Simulation summary

formula & system & functional & remark & mixing energy relative to isostructural SnSe2 and HfSe2 sheets [meV/atom] \\
\hline
hafnium tin selenide (HfSnSe4) & 2D form & LDA & doubtful: it includes the strain energy of another functional's geometry & 58.35 \\
hafnium tin selenide (HfSn3Se8) & 2D form & PBE & doubtful: it includes the strain energy of another functional's geometry & 42.85 \\
Hf3SnSe8 & sheet & PBEsol & doubtful: the cell and its end members may not have kept one structure & 39.18 \\